Task: estimate the ωB97X-D3(BJ) result for the gas-phase reaction Ru(C6H6) + Si(OH)(NH2)3 → RuH(OSi(NH2)3)(C6H6) (second reactant: a molecular model of a silanol on nitride; surface modeled: silicon nitride) (remark: the new group bends back onto the metal, which a surface may not allow).
Answer: Hirshfeld charge on Ru in the product 0.36 e

Task: estimate the ωB97X-D3(BJ) result for the gas-phase oxidative addition Ru(cod)(CO)2 + HCl → RuH(cod)Cl(CO)2 (cod: 1,5-cyclooctadiene).
Answer: Hirshfeld charge on Ru in the product 0.30 e

Task: estimate the ωB97X-D3(BJ) result for the gas-phase oxidative addition RuH2(PF3)3 + CH3CH2I → RuH2(C2H5)I(PF3)3 (remark: a species has a lower, rearranged form).
Answer: Hirshfeld charge on Ru in the product 0.09 e